Within DFT-r2SCAN, Na2HgSiS4 (I-42m) is found to have a formation enthalpy of -0.92 eV atom⁻¹. Within DFT-HSE06, Sb2CrO2S3 (I4/mmm) is found to have a formation enthalpy of -0.64 eV atom⁻¹. Na2SeI4 (I4/mmm) was studied in DFT-r2SCAN, where its formation enthalpy equals -0.88 eV atom⁻¹. CaMg5P4 (P-3m1) was studied in mBEEF, where its formation enthalpy equals -0.94 eV atom⁻¹. Within DFT-r2SCAN, NbVAu8 (Cmmm) is found to have a formation enthalpy of -0.08 eV atom⁻¹. Within MACE-MPA-0 (machine-learned potential), WNi4Cu (F-43m) is found to have a formation enthalpy of 0.05 eV atom⁻¹. SrAl2S4 (I422) was studied in DFT-HSE06 (remark: doubtful: it includes the strain energy of another functional's geometry), where its formation enthalpy equals -1.61 eV atom⁻¹. Within SevenNet-0 (machine-learned potential), MnCo3B2 (Fmm2) is found to have a formation enthalpy of -0.30 eV atom⁻¹. Cs2SnCl4Br2 (C2/m) was studied in r2SCAN+D3(BJ), where its formation enthalpy equals -1.77 eV atom⁻¹. Ca2AgSn (P4/mmm) was studied in r2SCAN+SOC, where its formation enthalpy equals -0.51 eV atom⁻¹. Within DFT-PBEsol, Al3B3As4Sb2 (P3m1) is found to have a formation enthalpy of 0.14 eV atom⁻¹. Cu2Pt3 (P-3m1) was studied in DFT-PBEsol, where its formation enthalpy equals 0.17 eV atom⁻¹. Within DFT (LDA), SrLaAg2P2 (P-3m1) is found to have a formation enthalpy of -0.86 eV atom⁻¹. Within TPSS, Cu2Ni4Sn3Sb3 (R32) (remark: doubtful: it includes the strain energy of another functional's geometry) is found to have a formation enthalpy of -0.19 eV atom⁻¹. AgSbSe (Pmn21) was studied in PET-OMat-S (machine-learned potential), where its formation enthalpy equals -0.04 eV atom⁻¹. Within SevenNet-0 (machine-learned potential), ScZrP2 (P4/mmm) is found to have a formation enthalpy of -1.46 eV atom⁻¹.